Simulation summary

HSE06 gives triclinic CaAl2SiS6 (No. 1) a HSE06 maximum zone-center phonon frequency without the non-analytical term correction of 564 1/cm, a HSE06 differential Raman cross section per unit volume of the most intense peak above 50 cm⁻¹ of 354.0 10⁻⁹ per cm and steradian, a total Raman scattering efficiency above 50 cm⁻¹ (HSE06, LO modes excluded) of 1076.1 10⁻⁹ per cm and steradian, a HSE06 area fraction of the strongest peak in the Raman spectrum of 33 % and a position of the strongest Raman peak (HSE06) of 318 1/cm. r²SCAN predicts that orthorhombic VMn2Co3Ge3 (No. 46) has a total magnetic moment per atom of 1.3 μ_B/atom. r2SCAN+rVV10, from the Fermi surface gives tetragonal In4Se (No. 87) a ⟨ħω_p⟩ of 6.20 eV. Boltzmann equation in PET-MAD, on a structure that the potential relaxed and DFT didn't predicts that tetragonal Zn2AsI (No. 122) (temperature: 300) has a ratio of coherences' conductivity κC to total lattice thermal conductivity at 300 K (Boltzmann equation, machine-learned force field) of 22.46 %, a relative weight of the four-phonon channel in the scattering of phonons that carry heat, from MLIP-based Boltzmann transport at 300 K of 21.9 %, a mean free path above which phonons carry half of the heat at 300 K (Boltzmann transport, machine-learned potential) of 9.9 nm, a 300 K lattice thermal conductivity (LTC) along a from the Peierls–Boltzmann equation using a machine-learned potential of 0.79 W m⁻¹ K⁻¹, a lattice thermal conductivity along the b axis at 300 K from the Boltzmann transport equation with a machine-learning potential of 0.79 W m⁻¹ K⁻¹ and a κL along c at 300 K (MLIP-BTE) of 0.88 W m⁻¹ K⁻¹. r²SCAN predicts that monoclinic mercury(I) molybdate (No. 14) has a calculated Kane energy parameter of the lowest vertical band-to-band transition of 1.56 eV. r²SCAN predicts that a (100)-oriented surface of orthorhombic perovskite lanthanum orthochromite has a specific surface energy of 1.6 J m-2. perturbation theory (r2SCAN) predicts that monoclinic Pt2SnSiSe2 (No. 4) (temperature: 900, bands: hse06, carriers: holes, doping: 19) has an ε∞ used in AMSET of 18.2. PBEsol gives rhombohedral LiMo2N3 (No. 166) a theoretical density of 7.09 g/cm3 and a density of states at the Fermi energy of 0.18 per eV per atom. phonons alone in r2SCAN, at 300 K predicts that trigonal Nb2CH (No. 156) (spin-orbit: if heavy) has an electron-phonon resistivity ρe-ph at T = 300 K of 10.90 μΩ-cm and an electron mean free path λ at 300 K (r2SCAN, with any SOC correction) of 11.1 nm. HSE06 gives orthorhombic Cs2WO2Cl2F2 (No. 44) a calculated direct band gap of 5.24 eV and a calculated Eg^SOC of 5.12 eV. r2SCAN with the coupling to phonons gives monoclinic Ti4VC5 (No. 12) a Sommerfeld coefficient γ (r2SCAN, SOC-corrected where applicable) of 7.60 mJ/(mol K²). r²SCAN predicts that Li2MgSe2 (R3m) has a r2SCAN electronic dielectric constant of 4.57.